Calculations on Pt$_{3}$SnSb$_{2}$ (Cmcm) with MACE-MPA-0 (machine-learned potential) yield an arithmetic mean of the Voigt and Reuss shear moduli of 34.22 GPa, a modulus of elasticity (Hill average) of 93.70 GPa, a ν$_{VRH}$ of 0.369, a longitudinal sound velocity v$_{l}$ (polycrystalline) of 3.653 km/s, a transverse elastic wave velocity in the polycrystal of 1.663 km/s and an elastic-constant Debye temperature T$_{D}$ of 201.7 K. With PET-MAD-S 1.6+D3(BJ) (machine-learned potential), we obtain for KInBr$_{3}$ (R3) an arithmetic mean of the Voigt and Reuss shear moduli of 7.04 GPa, a modulus of elasticity (Hill average) of 18.69 GPa, an elastic stiffness coefficient c$_{11}$ of 31.47 GPa, an elastic stiffness coefficient c$_{12}$ of 16.94 GPa, an elastic stiffness coefficient c$_{13}$ of 13.95 GPa and an elastic stiffness coefficient c$_{33}$ of 18.70 GPa. With vdW-DF2, we obtain for COS (R3m) an arithmetic mean of the Voigt and Reuss shear moduli of 3.88 GPa, a modulus of elasticity (Hill average) of 10.07 GPa, an elastic stiffness coefficient c$_{11}$ of 11.96 GPa, an elastic stiffness coefficient c$_{12}$ of 6.10 GPa and an elastic stiffness coefficient c$_{13}$ of 1.98 GPa. Calculations on ordered Mg0.5Cd0.5Cl (C2/m) with r2SCAN+rVV10 yield an arithmetic mean of the Voigt and Reuss shear moduli of 8.55 GPa, a modulus of elasticity (Hill average) of 22.16 GPa, an energy difference ΔE with respect to the R$\bar{3}$m phase of -16.94 meV per atom and a ν$_{VRH}$ of 0.296. With MACE-MPA-0 (machine-learned potential), we obtain for LiLuNiGe (F$\bar{4}$3m) an arithmetic mean of the Voigt and Reuss shear moduli of 63.68 GPa, a modulus of elasticity (Hill average) of 158.9 GPa, an elastic stiffness coefficient c$_{11}$ of 170.6 GPa, an elastic stiffness coefficient c$_{12}$ of 72.29 GPa, an elastic stiffness coefficient c$_{44}$ of 75.73 GPa and a ν$_{VRH}$ of 0.248. Calculations on Fr$_{3}$HBr$_{2}$ (P$\bar{3}$m1) with GGA-PBEsol yield an arithmetic mean of the Voigt and Reuss shear moduli of 5.27 GPa, a modulus of elasticity (Hill average) of 13.50 GPa, an elastic stiffness coefficient c$_{11}$ of 15.56 GPa, an elastic stiffness coefficient c$_{12}$ of 6.13 GPa and an elastic stiffness coefficient c$_{13}$ of 8.43 GPa. With PET-OMat-S (machine-learned potential), we obtain for SrAg2 (P6/mmm) an arithmetic mean of the Voigt and Reuss shear moduli of 15.45 GPa, a modulus of elasticity (Hill average) of 40.60 GPa, an elastic stiffness coefficient c$_{11}$ of 70.31 GPa, an elastic stiffness coefficient c$_{12}$ of 43.51 GPa, an elastic stiffness coefficient c$_{13}$ of 22.66 GPa and an elastic stiffness coefficient c$_{33}$ of 37.78 GPa. Calculations on HfScIr$_{2}$ (Fm$\bar{3}$m) with CHGNet 0.3.0 (machine-learned potential) (remark: doubtful: the cell is unstable against strain in DFT) yield an arithmetic mean of the Voigt and Reuss shear moduli of 14.93 GPa, a modulus of elasticity (Hill average) of 43.50 GPa, an elastic stiffness coefficient c$_{11}$ of 176.5 GPa, an elastic stiffness coefficient c$_{12}$ of 163.6 GPa, an elastic stiffness coefficient c$_{44}$ of 25.82 GPa and a ν$_{VRH}$ of 0.457.